Computed values

With HSE, we obtain for a Si–Al defect pair (Si$_\text{C}$–Al$_\text{Si}$) in 4H-SiC (4H polytype, charge 0, spin 1/2, on the quasi-cubic site of C and the quasi-cubic site of Si, about C3v symmetry, nucleus: Si with 4 C at 1.87 to 1.92 Å, 4.73 Å from the atom with the most spin, mean of 3 alike) (remark: the isotropic part lacks core polarization) an eigenvalue of A(²⁹Si) closest to zero of -8.35 MHz, a middle principal silicon-29 HFC value by magnitude of -8.54 MHz and a ²⁹Si A-tensor eigenvalue of greatest magnitude of -15.8 MHz.